We ran r2SCAN on Al-site Mn in InAl$_3$P$_4$ [P$\bar{4}$3m] (alloy with an ordered atomic arrangement) and found that its shortest Mn–P bond length, q = +1 is 2.34 angstrom, its distance of the Mn atom from the lattice site, charge +1 is 0.01 angstrom, its shortest Mn–P bond length, q = 0 is 2.39 angstrom, its distance of the Mn atom from the lattice site, charge 0 is 0.00 angstrom, its shortest Mn–P bond length, q = -1 is 2.44 angstrom and its distance of the Mn atom from the lattice site, charge -1 is 0.00 angstrom.